| formula | space group | system | method | remark | density of electronic states g(E) within roughly 0.4 eV on either side of the Fermi level [states/eV per atom] |
|---|---|---|---|---|---|
| GaAl3N2As2 | P3m1 | Ge substituting for As (next to 4 Al), 1 in 8 | MS2 | - | 0.126 |
| RuRhPtAl3 | Amm2, orthorhombic | neutral aluminum vacancy (V_{Al}) (next to 6 Al, 2 Pt, 4 Rh and 2 Ru), 24-atom supercell | GGA-PBEsol | - | 0.244 |
| Ti4MnRh3 | P4/mmm | Ru substituting for Rh (next to 1 Mn, 5 Rh and 8 Ti), 1 in 12 | HSE | doubtful: the cells may differ in a second way, such as a distortion that only some of them made, so their differences needn't come from the stated change | 0.598 |
| orthorhombic copper germanium selenide | - | bismuth-for-copper substitution (Bi_{Cu}), sublattice concentration 1/10 | SG4 | doubtful: the average over energy may be far from the value at the Fermi level itself, and can even change the other way | 0.228 |